Computed values

- KOsP (No. 129): r2SCAN+rVV10 N(E_F) with SOC 0.42 per eV per atom, SOC-corrected cohesive energy 4.63 eV/atom
- TaV4Sb4 (No. 87): r2SCAN N(E_F) with SOC 0.41 per eV per atom
- Fe3Pt (No. 63): r2SCAN N(E_F) with SOC 0.62 per eV per atom, SOC-corrected cohesive energy 4.90 eV/atom
- Ni2SbTe (Pbcm): r2SCAN N(E_F) with SOC 0.52 per eV per atom